First-principles data

Within r2SCAN, a neutral Ge-on-Zn antisite defect (5-fold site) in tetragonal Sr2Zn3SnGe4 [P-4m2] (periodic cell with 30 atoms) is found to have a D(E) averaged from about 0.4 eV below to about 0.4 eV above EF of 0.246 states/eV per atom.
A Ta atom occupying a Ti lattice site in orthorhombic TiRhPdCu [Pmmm] (1 of 8 replaced) was studied in AM05, where its D(E) averaged from about 0.4 eV below to about 0.4 eV above EF equals 0.533 states/eV per atom.
Pb substituting for Ti (next to 10 Pd and 4 Ti) in Ti3Pd5 [P4/mmm] (1 in 12) was studied in BEEF-vdW, where its D(E) averaged from about 0.4 eV below to about 0.4 eV above EF equals 0.854 states/eV per atom.
A neutral Mn-on-Co antisite defect in orthorhombic MnCoB2 [Pmc2_1] (periodic cell with 32 atoms) was studied in HSE06, where its D(E) averaged from about 0.4 eV below to about 0.4 eV above EF equals 0.206 states/eV per atom, its electron spin polarization in an energy window around EF equals 3.09 %, its net spin magnetic moment per cell equals 35.46 Bohr magnetons and its max. atomic spin moment ms equals 3.139 Bohr magnetons.
Within r2SCAN, a Fe atom occupying a Ni lattice site in tetragonal Ni4Cu5 [I4/mmm] (1 of 12 replaced) is found to have a D(E) averaged from about 0.4 eV below to about 0.4 eV above EF of 0.718 states/eV per atom, an electron spin polarization in an energy window around EF of -50.35 %, a net spin magnetic moment per cell of 8.236 Bohr magnetons and a max. atomic spin moment ms of 3.188 Bohr magnetons.
orthorhombic La4GaSn3 [Pmm2] was studied in TM, where its D(E) averaged from about 0.4 eV below to about 0.4 eV above EF equals 0.830 states/eV per atom.
Within AM05, a vanadium atom occupying a Cr lattice site (site 1 of 2) in orthorhombic Cr3C2 [Cmcm] (1 of 18 replaced) is found to have a D(E) averaged from about 0.4 eV below to about 0.4 eV above EF of 0.751 states/eV per atom.
Within r2SCAN, an Ag atom occupying a Cu lattice site (6-fold site) in rhombohedral Cu4GaP10 [R3m] (1 of 8 replaced) is found to have a D(E) averaged from about 0.4 eV below to about 0.4 eV above EF of 0.333 states/eV per atom.
Within MS2, the neutral Sn vacancy in trigonal SnGe14C [P3m1] (periodic cell with 64 atoms) is found to have a D(E) averaged from about 0.4 eV below to about 0.4 eV above EF of 0.165 states/eV per atom.
Within PBEsol, rhombohedral Pd6Ga8Al [R-3] is found to have a D(E) averaged from about 0.4 eV below to about 0.4 eV above EF of 0.252 states/eV per atom.
Ca2TiRh4As3 [P-4m2] was studied in PBEsol, where its D(E) averaged from about 0.4 eV below to about 0.4 eV above EF equals 0.590 states/eV per atom.
A Mn atom occupying a Ti lattice site (6-fold site) in cubic Ti2Ni [Fd-3m] (1 of 16 replaced) was studied in HISS (remark: doubtful: the cell isn't fully relaxed), where its D(E) averaged from about 0.4 eV below to about 0.4 eV above EF equals 0.461 states/eV per atom, its electron spin polarization in an energy window around EF equals 19.34 %, its net spin magnetic moment per cell equals 4.728 Bohr magnetons and its max. atomic spin moment ms equals 4.147 Bohr magnetons.